Formula	Symmetry	Functional	Average volume per atom [Å³/atom]
LaRh2Bi	R-3m	r²SCAN	22